a-SiN:H with 20 at.% H (Si44N62H26 model), reaction Si-H + H2S → Si-SH + H2 of one molecule with one Si-H bond, one site selected for low TS energy, d(Si–H) = 1.48 Å, attacked Si with 1 H and 3 N neighbors, leaving H with 1 Si | rev-vdW-DF2 on r2SCAN+rVV10 geometries (remark: the same calculation in r2SCAN+rVV10 missed its lab check on reaction energies; the glass is a bond-switching model; other bonds change too) | reaction energy E_rxn (w.r.t. the isolated molecule and bare glass, by-product outgassed, negative if downhill): -0.50 eV
bare Ru(0001), ordered monolayer of the carboxylic acid C7H6O2 (R-COOH → RCOO* + ½ H2, R = phenyl), 4.54 molecules per nm², 2 per cell | r2SCAN+rVV10 on rev-vdW-DF2 geometries (remark: this kind of calculation missed its lab check; such changes were mostly too negative) | coating-induced work function change: -1.84 eV
amorphous Ga-Zn oxide (Ga:Zn = 5:1), O atom (bonded to 3 Ga; 4.00 Å from the defect) at interstitial H (charge -1; as H on metal; nearest metals Ga at 1.6 Å, Ga at 2.4 Å, Ga at 2.9 Å, Ga at 3.0 Å and Zn at 3.1 Å) | DFT (r2SCAN) (remark: such values missed their lab check; a learned potential made the glass; usually not the lowest form at this charge; the sign means little, as η is near 1) | electric quadrupole coupling constant C_Q of the O-17 nucleus: -4.92 MHz | asymmetry ηQ of the quadrupole coupling tensor: 0.95
amorphous SiO2 of ordinary density, built by bond switching, one Ne atom, at one cell's bottleneck, in a ring of 7 Si and 7 O atoms, centred 2.23 Å from the nearest atom of the undisturbed glass, closest contact Ne to O 2.44 Å | rev-vdW-DF2 on r2SCAN+rVV10 geometries (remark: the same calculation in r2SCAN+rVV10 missed its lab check on average over such films; the glass is a bond-switching model) | activation energy for permeation, from the gas phase to the top of the easiest path through the glass: 0.43 eV | activation energy for diffusion, from the most stable site to the top of the easiest path through the glass: 0.53 eV
oxygen vacancy (V_O) close to the interface between amorphous HfO2 and amorphous SiO2, 2.7 Å into the amorphous HfO2 from interface 1, total charge 0, reaction: the O vacancy + H2 → 2 H on its cations | HISS (remark: one path at one site in one model; an end point may not be fully relaxed; the path dips below its end; not checked against measurements) | EFS relative to neutral site + H2(g): -1.24 eV
α-aluminium oxide, Sb-on-Al substitution, charge +1, spin 1/2, about C3 symmetry, nucleus: Al with 6 O at 1.84 to 1.98 Å, 3.25 Å from the atom with the most spin, mean of 3 alike | PBEsol on HSE06 geometries (remark: this charge is never the stable one) | ²⁷Al quadrupolar coupling constant: 2.47 MHz | atomic spin population (Voronoi partitioning): 0.001 electrons
SiH4* + Cl* → SiH3* + HCl* on Si-terminated C54-TiSi2(111) | RPBE//rev-vdW-DF2 (remark: a pose with a barely broken bond is lower) | transition-state energy relative to the separately adsorbed reactants: 1.26 eV
the gas-phase ion-pair formation e⁻ + CoO(OH) → CoO⁺ + OH⁻ + e⁻ | CCSD(T)//ωB97X-D3(BJ) (remark: not checked against measurements; some of this molecule's thresholds have a large triples correction) | thermochemical onset at 0 K: 10.88 eV
face-centered cubic cobalt metal, P at a substitutional site | RPBE (remark: this method missed its lab check) | formation energy relative to the unstrained crystal at -1.5% hydrostatic volume strain: -27 meV | formation energy relative to the unstrained crystal at +1.5% hydrostatic volume strain: 27 meV | formation energy relative to the unstrained crystal at -2% biaxial strain in the (111) plane: -68 meV | formation energy relative to the unstrained crystal at +2% biaxial strain in the (111) plane: 35 meV | strain-induced shift in formation energy, uniaxial stress along [100], ε = -1%: -7 meV | strain-induced shift in formation energy, uniaxial stress along [100], ε = +1%: 3 meV
elementary step Ti(N(CH3)2)2Cl2* + AlH2* → Ti(N(CH3)2)2Cl* + AlH2Cl* over the Al-terminated (110) surface of γ-TiAl | harmonic transition-state theory on rev-vdW-DF2 (remark: this method missed its lab check on barriers; a bond is so stretched that an adsorbate may be little more than its pieces) | base-10 logarithm of the per-site reverse rate constant in s⁻¹ at 300 °C and unit coverages: 4.6
amorphous InGaZnO4 of low density (5.24 g/cm³), H atom (neighbours Ga at 1.52 Å (which has 3 O), Zn at 1.94 Å (4 O); nearest O at 2.05 and 2.73 Å) at an O vacancy holding one H (charge -1; as H on metal; the missing O was bonded to 1 In, 2 Ga and 1 Zn; nearest metals Zn at 1.6 Å, In at 2.0 Å, Ga at 2.3 Å, In at 3.2 Å and Ga at 3.4 Å) | LAK on r2SCAN geometries (remark: such values missed their lab check, which had only other elements; a learned potential made the glass; it may ionize in a larger cell; metals trap two of the electrons, and in HSE06 such forms are almost never as stable as charge +1) | C_Q (e²qQ/h) of ²H: 0.089 MHz | asymmetry ηQ of the quadrupole coupling tensor: 0.19
O vacancy holding one H in amorphous In-Zn oxide (In:Zn = 1:2), H attached to Zn (1.63 Å) and a second Zn (1.75 Å), 2.62 Å from the closest O, charge state q = 0 | DFT (r2SCAN) (remark: a learned potential made the glass) | Bader charge of the hydrogen atom: -0.46 e
amorphous In-Ga oxide (In:Ga = 1:5), Ga atom (bonded to 4 O; 3.33 Å from the defect) (the higher in shift of 2 such) at an O vacancy (charge +2; the missing O was bonded to 3 Ga; nearest metals Ga at 2.0 Å, Ga at 2.1 Å, Ga at 2.5 Å, In at 3.0 Å and Ga at 3.3 Å) | DFT (r2SCAN) (remark: not checked against measurements; a learned potential made the glass; without the cell's charged background, about 0.2 eV higher per unit of positive charge; with the core hole its sign may differ) | initial-state chemical shift of the Ga 1s binding energy from its mean in the defect-free film: 0.33 eV | Ga 1s binding energy shift without final-state effects, relative to the same atom in the absence of the defect: 0.19 eV
Si0.5Ge0.5(100)-(2×1), with one H on each dimer atom, etch step (*Ge)2(*SiH)GeF + HF(g) → (*Ge)(*SiH)GeF2 + *GeH (HF breaking the Ge-Ge back bond), periodic surface cell, 1.22 nm² in area | RPBE//r2SCAN+rVV10 (remark: r2SCAN+rVV10 missed its lab check on barriers; one random arrangement of the alloy) | reaction barrier with respect to the adsorbed reactant: 1.68 eV | transition state energy with respect to the separated reactants: 1.49 eV | reverse barrier: 1.14 eV
asymmetric Σ9 [1-10] tilt boundary in face-centred cubic gold with boundary plane (771) in one grain and (-5-57) in the other | RPBE (remark: not checked against measurements; a lower structure may exist; may depend on the cell's size) | separation energy: 0.90 J/m^2
gas-phase dissociative electron attachment e⁻ + AlH2(NMe2) → AlH(NMe2) + H⁻ | ωB97M-V//ωB97X-D3(BJ) (remark: not checked against measurements) | thermochemical onset at 0 K: 2.97 eV
PbPt in P63/mmc, #194 | DFT (r2SCAN) | lattice parameter a: 4.3225 angstrom | length of lattice vector c: 5.5206 angstrom [measured: a = 4.25, c = 5.46 Å (NiAs type (B8))]
clean GaN(11-20), reaction Ga(CH3)3(g) → Ga(CH3)2* + CH3* (dissociative adsorption; Ga(CH3)2 goes to the N atom and CH3 to the Ga atom) at two bonded surface atoms (bare Ga and bare N), 1.14 nm² cell | r2SCAN+rVV10 | difference in zero-point energy between the product and the separated reactants (product minus reactants): 0.06 eV
protonolysis reaction WCl5 + (CH3)2NNH2 → W(CH3N(CH3)NH)Cl4 + HCl in the gas phase | PBE0-D3(BJ)//ωB97X-D3(BJ) (remark: the same calculation in ωB97M-V missed its lab check on activation energies; strong spin-orbit coupling is left out) | ΔH‡(298 K) relative to separated reactants on the doublet surface: -40.8 kJ mol⁻¹
the transition state of the gas-phase reaction HCl + cyclo[NHSiH2NHSiH2] → NH2SiH2NHSiH2Cl, singlet path; second reactant: a molecular model of a silazane ring of two Si; surface modeled: silicon nitride | ωB97X-D3(BJ) | forming Si–Cl bond length: 3.07 angstrom | Mayer bond order of the forming Si-Cl bond: 0.18
reactant complex of the gas-phase protolysis Ir(Me-amd)(CO)2 + N2H4 → Ir(NH2NH)(CO)2 + HMe-amd, singlet; HMe-amd: N,N'-dimethylacetamidine, Me-amd: N,N'-dimethylacetamidinate | ωB97X-D3(BJ) | r_H–N (bond formed during the reaction): 2.77 angstrom | Mayer bond index of the H-N bond that the reaction creates: 0.00
aqueous [Al(C3H2O4)(H2O)4]⁺ ion, octahedral, singlet, ligand bound by 2 carboxyl O; ligand, in any protonation state: malonate | B3LYP-D4/C-PCM with no outer waters | min. Al–O bond length (ligand carboxyl O): 1.828 angstrom | length of the longest aluminum–carboxyl oxygen bond: 1.836 angstrom | shortest aluminum–water bond length: 1.924 angstrom | longest Al–OH2 bond length: 1.947 angstrom
polar Pca2₁ phase of Hf0.5Zr0.5O2 with 9.38 cat.% Mg and compensating vacancies on 4.69% of O sites, zero stress, one Zr15Hf14Mg3O61 special quasirandom structure (SQS) | DFT (LDA) (remark: the cell is held, and may deform if free) | mean strain-clamped static permittivity, electronic plus ionic: 36.7 | static relative permittivity εr along the long axis a at constant strain: 22.8 | ε22(0), electronic plus ionic, at fixed strain: 27.2 | static dielectric tensor component ε33 at fixed strain, with 3 along the polar axis c: 60.0
P21/c ZrO2 with 3.12% of the cations replaced by Sr, charge-balanced by O vacancies at 1.56% site concentration, -1% biaxial strain relative to the polar phase's (001) plane, lowest-energy orientation for this phase, one Zr31SrO63 SQS cell | DFT (LDA) (remark: not checked against measurements) | shortest lattice parameter of the pseudocubic cell: 4.971 angstrom | intermediate edge length of the pseudocubic cell: 5.170 angstrom | long-axis lattice parameter of the pseudocubic cell: 5.288 angstrom